Calculated properties

Q: What does HSE06 on r2SCAN geometries give for an O atom (bonded to 2 In and 1 Ga; 3.41 Å from the defect) at an O vacancy holding one H (charge +1; as H on metal; the missing O was bonded to 3 In; nearest metals In at 2.0 Å, In at 2.2 Å, In at 2.3 Å, Ga at 3.2 Å and Zn at 3.6 Å) in low-density a-InGaZnO4 model with ρ = 4.75 g·cm⁻³ (remark: such values missed their lab check; a learned potential made the glass)?
A: The NQCC C_Q for ¹⁷O is 5.71 MHz.